reconstructed amorphous Al₂O₃ with OH, plus 0.9 HCl per nm², recoil ejection of AlCl from the surface, kick along the outward normal to the group fragment of 1 Al and 1 Cl as a whole, which has 4 Al-O bonds to the surface and whose Al lies 2.50 Å below the highest atom, 1.11 nm² cell at 0 K, one trajectory after a recoil of 20.39 eV / r²SCAN molecular dynamics (remark: a learned potential made the glass) / kinetic energy of the fragment of 1 Al and 1 Cl along the normal (at 65.42 fs): 4.39 eV / kinetic energy of the fragment of 1 Al and 1 Cl along the normal (at 80.42 fs): 3.93 eV / kinetic energy of the fragment of 1 Al and 1 Cl along the normal (at 93.92 fs): 3.61 eV